r²SCAN+D3(BJ) predicts that a two-dimensional (2D) nanosheet of VHf2S3Se3 (Cm) (1 layer) has an average DOS within approximately ±0.2 eV of the Fermi level of 0.319 states/eV per atom, a spin polarization P close to the Fermi level of 81.87 % and a highest spin magnetic moment among all atomic sites of 1.275 μB.
PBEsol gives BiRuO4 (P21/c) a calculated band gap of 0.00 eV.
HSE06 predicts that a neutral nitrogen interstitial defect (N_i) in AlGa2NiRh2Hf3 (Cm) (27-atom cell) has an average DOS within approximately ±0.4 eV of the Fermi level of 0.369 states/eV per atom.
PBEsol gives a neutral phosphorus-on-aluminum antisite (P_Al) (site 3 of 3) in ordered Ga0.625Al0.375P0.25As0.75 (Pm) (32-atom cell, from the pure elements) (remark: doubtful) a defect formation energy of 2.46 eV.
HSE06 predicts that AlBAs2 (R3m) has a calculated maximum gap around the Fermi energy of 1.493 eV and a calculated energy gap between occupied and unoccupied states of 1.493 eV.
PBEsol gives the (001) surface of HfAs (Cmcm) (17.5 Å film) an average DOS within approximately ±0.2 eV of the Fermi level of 0.417 states/eV per atom.
PBEsol predicts that a (100)-oriented surface of AlGa4N3P2 (C2) (3.8 Å film) has an ionisation energy of 4.77 eV.
r²SCAN+D3(BJ) predicts that a tantalum-for-niobium substitution (Ta_Nb) in 2H-niobium diselenide (1 in 8) (remark: doubtful: the cell isn't fully relaxed) has an average DOS within approximately ±0.4 eV of the Fermi level of 0.668 states/eV per atom.
r2SCAN gives a neutral cobalt-on-ruthenium antisite (Co_Ru) (next to 3 Co and 9 Ru) in CoRu3 (P-6m2) (36-atom cell, Co-rich) a defect formation energy of 0.47 eV.
BEEF-vdW predicts that the (100) surface of YZnNiGe2 (I-4m2) (8.0 Å film) has an average DOS within approximately ±0.2 eV of the Fermi level of 0.528 states/eV per atom.
HISS predicts that half-Heusler NiErSb has an average DOS within approximately ±0.4 eV of the Fermi level of 0.027 states/eV per atom, a spin polarization P close to the Fermi level of 6.98 % and a highest spin magnetic moment among all atomic sites of 3.014 μB.
HSE06 predicts that a (11-20)-oriented surface of CdPb2STe2 (P-3m1) (13.0 Å film) (remark: doubtful: the cells may differ in a second way, such as a distortion that only some of them made, so their differences needn't come from the stated change) has an EA of 3.74 eV.
r²SCAN+rVV10+SOC predicts that a neutral S-on-Se antisite in V5Se2S2 (C2/m) (27-atom cell, from the pure elements) (remark: doubtful: it includes the strain energy of another functional's geometry) has a defect formation energy of -0.69 eV.
r2SCAN gives a (001)-oriented surface of SnScTe (P4/nmm) (8.8 Å film) a mean NN distance of 3.010 Å, a distance between the top and bottom atomic planes of the slab of 7.076 Å and a closest atom–atom distance of 2.893 Å.
optB88-vdW predicts that a tungsten-for-molybdenum substitution (W_Mo) (site 2 of 6) in Mo6Nb2C3N5 (P3m1) (16.7% W) has an average DOS within approximately ±0.4 eV of the Fermi level of 0.332 states/eV per atom.
r2SCAN predicts that a neutral Li interstitial in Li2SrAsH (Cmcm) (40-atom cell) has a largest atomic shift in the host crystal of 0.411 Å.
r²SCAN-L gives a sheet of VMoNbS6 (Cm) (2 layers) (remark: doubtful) an E_vac − EF of 5.85 eV.
LAK gives a lead-for-aluminum substitution (Pb_Al) (3-fold site) in Al3YC3 (P63/mmc) (1 in 18) (remark: doubtful: it includes the strain energy of another functional's geometry) a ΔE_sub of 5.25 eV.
r2SCAN gives Pt4NiAu (P4/mmm) a volume of 14.9 Å³/atom.
r²SCAN+D4 predicts that the (001) surface of Ca2LaSbO6 (P21/c) (8.2 Å film) (remark: doubtful: the cells may differ in a second way, such as a distortion that only some of them made, so their differences needn't come from the stated change) has a specific surface energy of 1.34 J m⁻².
LDA gives the (11-20) surface of CuSnSb (P3m1) (4.0 Å film) an E_vac − EF of 4.96 eV.
r2SCAN predicts that an aluminum-for-indium substitution (Al_In) in In3Sc10Te3 (P-62m) (1 in 6) has a unit cell dimension a of 8.417 Å, a length of lattice vector c of 5.996 Å, a mean distance between the dopant and its 11 nearest neighbours of 3.085 Å and a relative change in mean atomic volume of -0.708 %.
MACE-MPA-0 (machine-learned potential) gives LaCo4Si (Cmmm) a volume of 14.4 Å³/atom.
r2SCAN gives In4La5Sr (P4/mmm) an average DOS within approximately ±0.4 eV of the Fermi level of 0.938 states/eV per atom.
HSE06 predicts that Al3N2As (Cmc21) has an electron band mass of 0.34 m_0.
HSE06 gives a bismuth-for-tellurium substitution (Bi_Te) in GdRbTe4 (P4/nbm) (1 in 16) a calculated maximum gap around the Fermi energy of 0.217 eV and a calculated energy gap between occupied and unoccupied states of 0.000 eV.
PBEsol predicts that ZnInLaTe3 (P21/m) has a unit cell dimension a of 9.493 Å, a lattice parameter b of 4.386 Å, a length of lattice vector c of 9.882 Å, a crystallographic density Dx of 5.818 g/cc, a mean NN distance of 2.932 Å and an angle β between the conventional lattice vectors a and c of 103.1 deg.
PBEsol predicts that a (11-20)-oriented surface of InAg2ScO4 (P-3m1) (8.1 Å film) has an ionisation energy of 4.91 eV.
r²SCAN+D3(BJ) predicts that ReSnS4 (Cm) has a bulk elastic modulus of 49 GPa.
WC gives HfCo4Ge6 (I-42m) an average DOS within approximately ±0.4 eV of the Fermi level of 0.519 states/eV per atom.
r2SCAN gives Co2FeNi (Pmm2) (remark: doubtful: this method may have relaxed the cell to another structure than the given one) a net magnetic moment μ of 1.83 μB/atom.
vdW-DF-C09 predicts that Al5Cu4Rh (P4/m) has an average DOS within approximately ±0.2 eV of the Fermi level of 0.236 states/eV per atom.